Calculations on KCl(100) (Fm-3m)/CsH(100) (Fm-3m), coincidence cell 2 with r²SCAN+rVV10 with HSE06 band edges yield a valence offset (film less substrate) of -3.37 eV and a conduction offset (film less substrate) of -0.00249 eV. With r²SCAN+rVV10 with HSE06 band edges, we obtain for SiO2(001) (I-42d)/SnO2(100) (P4_2/mnm) a valence offset (film less substrate) of -0.475 eV and a conduction offset (film less substrate) of 4.50 eV.